Computed values

Cs2SiCl6 in Fm-3m, #225 | r2SCAN | net magnetic moment: 0.0 μB per atom
AlBaSiH in P3m1, #156 | r2SCAN+rVV10 | net magnetic moment: 0.0 μB per atom
Zr2MnLi4I12 in P-31m, #162 | r2SCAN+rVV10 | net magnetic moment: 0.0 μB per atom
Ag3AsS4 (silver tetrathioarsenate) in Pmn21, #31 | r2SCAN+rVV10 | net magnetic moment: 0.0 μB per atom
TiMnGe in Pnma | r2SCAN | net magnetic moment: 0.0 μB per atom
K2Te3 (dipotassium tritelluride) in Pnma, #62 | r2SCAN+rVV10 | net magnetic moment: 0.0 μB per atom
MgBa2Si in P4/mmm, #123 | r2SCAN | net magnetic moment: 0.0 μB per atom
cubic SrTiO3 in Pm-3m | r2SCAN | net magnetic moment: 0.0 μB per atom
ScCuSe2 in P3m1, #156 | r2SCAN | net magnetic moment: 0.0 μB per atom
AgBa2O in Cmme, #67 | r2SCAN+rVV10 | net magnetic moment: 0.1 μB per atom
L12 triiron aluminide | r2SCAN | net magnetic moment: 1.8 μB per atom [experiment: Fe3Al (Fm-3m): saturation moment per atom = 1.3 μB]
NbHfH3 in R3m, #160 | r2SCAN | net magnetic moment: 0.0 μB per atom
Ta3Pb2TlO10 in Cmcm, #63 | r2SCAN | net magnetic moment: 0.0 μB per atom
HfTa4C5 in I4/mmm | r2SCAN | net magnetic moment: 0.0 μB per atom
Pt3SrSb in P4mm, #99 | r2SCAN | net magnetic moment: 0.0 μB per atom
V2Zr3Si3C in P63/mcm, #193 | r2SCAN | net magnetic moment: 0.0 μB per atom